crystal  space group  system  method  result
SrLa2SnO6  R-3  -1.5% uniaxial strain along [11-20]  DFT (PBEsol)  strain-induced change in total energy 1.595 meV/atom; uniaxial stress σ (positive in tension) -2.167 GPa
Rb2In2PbSn  P4mm  +5.4% shear strain between [001] and [110]  r2SCAN meta-GGA  strain-induced change in total energy 2.254 meV/atom; shear stress component 0.379 GPa
Al1 Ga2 N3  No. 156  +2% [0001] uniaxial strain  PET-MAD-S 1.6+D3(BJ) (machine-learned potential)  strain-induced change in total energy 5.320 meV/atom; uniaxial stress σ (positive in tension) 7.828 GPa
Ba1 O8 S1 Se1 Sr1  No. 156  biaxial ε∥ = -0.5%, (101̄0) plane  DFT (PBEsol)  strain-induced change in total energy -0.454 meV/atom; average of the two in-plane principal stresses (tension taken as positive) -0.239 GPa
Ba1 O8 Pd1 V2  No. 147  biaxial ε∥ = +1%, (112̄0) plane  vdW-DF2  strain-induced change in total energy 0.598 meV/atom; average of the two in-plane principal stresses (tension taken as positive) 0.825 GPa
ZnTe (zinc telluride)  No. 181  biaxial ε∥ = -2.4%, (112̄0) plane  DFT-LDA  strain-induced change in total energy 10.16 meV/atom; average of the two in-plane principal stresses (tension taken as positive) -2.843 GPa
zinc-blende AlAs  F-43m  +3% uniaxial strain along [110], other dimensions held  CHGNet 0.3.0 (machine-learned potential)  strain-induced change in total energy 5.486 meV/atom; uniaxial stress σ (positive in tension) 2.248 GPa
Si5C3Ge2  I-4m2  +1.6% biaxial strain in the (001) plane, other dimensions held  GFN1-xTB (tight binding)  strain-induced change in total energy 7.576 meV/atom; average of the two in-plane principal stresses (tension taken as positive) 4.991 GPa
InGa3As4  Pmm2  -0.5% biaxial strain in the (010) plane  r2SCAN+D4  strain-induced change in total energy 0.555 meV/atom; average of the two in-plane principal stresses (tension taken as positive) -0.752 GPa
Bi1 Na2 Te4 Y1  No. 10  biaxial ε∥ = -2%, (100) plane  PET-OMAD-S+D3(BJ) (machine-learned potential)  strain-induced change in total energy 3.873 meV/atom; average of the two in-plane principal stresses (tension taken as positive) -1.072 GPa
CuGa3As2Te2  P-4m2  +1% biaxial strain in the (110) plane  DFT (PBEsol)  strain-induced change in total energy 1.267 meV/atom; average of the two in-plane principal stresses (tension taken as positive) 0.844 GPa
Cd4 S3 Se1  No. 139  +2% [100] uniaxial strain  r2SCAN meta-GGA  strain-induced change in total energy 2.474 meV/atom; uniaxial stress σ (positive in tension) 1.834 GPa